First-principles data

With HSE03, we obtain for a sheet of SnPbPt2S3Se5 (remark: doubtful) an ionisation energy of 6.22 eV. With DFT-PBEsol, we obtain for a neutral nitrogen vacancy (V_N) (site 1 of 6) in orthorhombic Sc5Y3N8 in Pmm2 (supercell of 32 atoms) (remark: doubtful) a total spin magnetic moment of the cell of 0.222 Bohr magnetons and a largest atomic spin magnetic moment of 0.011 Bohr magnetons. With DFT (LDA), we obtain for a neutral S-on-Mo antisite (site 4 of 4) in Mo4S5Se3 in P3m1 (36-atom cell, from the pure elements) (remark: doubtful: it includes the strain energy of another functional's geometry) an energy of formation of 5.61 eV. With DFT-r2SCAN, we obtain for neutral gallium on the antimony site (Ga_Sb) (next to 2 Al and 2 Ga) in orthorhombic AlGa2InSb4 in Pmm2 (biaxial ε_∥ = -1.6% on (001) ≡ {001}_tet, 32 atoms/cell) a calculated max. energy gap near E_F of 0.480 eV and a calculated occupied-unoccupied gap of 0.000 eV. With PET-MAD-S 1.6+D3(BJ) (machine-learned potential), we obtain for MgZnCd2F8 in Immm a volume of 13.1 Å3/atom. Calculations on trigonal RhCoRu in P3m1 with DFT-PBEsol yield a volume of 12.5 Å3/atom. Calculations on a gold dopant on a zinc site (Au_Zn) in rhombohedral ZnMgGe2O6 in R3 (site fraction 1/4) with DFT-PBE yield an a-axis length of 5.051 Å, a unit-cell parameter c of 14.20 Å, an average distance from the dopant site to its 3 nearest neighbors of 2.185 Å and a volumetric strain based on volume per atom of 2.327 %. Calculations on cubic Ni3FeO4 in Pm-3m with PET-OMat-S (machine-learned potential) (remark: not the ground state) yield a transverse elastic wave velocity in the polycrystal of 3.447 km s⁻¹ and a Debye temperature derived from elastic moduli of 538.4 K. With DFT-r2SCAN, we obtain for Hf2TiNb2C2N3 in Imm2 a volume of 11.1 Å3/atom. Calculations on trigonal titanium disulphide in P-3m1 with PBE+D3(BJ) yield an a-axis length of 3.360 Å, a unit-cell parameter c of 5.501 Å, a ρ_calc of 3.457 g/cm^3, a mean nearest-neighbour distance of 2.410 Å and a mean spacing of neighbouring layers of 5.501 Å. Experiment gives it a = 3.408, c = 5.7 Å (hexagonal) and a density of 3.22 g/cm³ (hexagonal). Calculations on monoclinic VNbO5(010) surface in Cm (9.3 Å slab) with SCAN yield an electron affinity (EA) of 5.08 eV. Calculations on a neutral arsenic vacancy (V_As) in tetragonal Mo5As4 in I4/m (supercell size: 27 atoms, chemical potential limit: Mo-rich) with PET-MAD-S 1.6 (machine-learned potential) yield an energy of formation of 2.19 eV.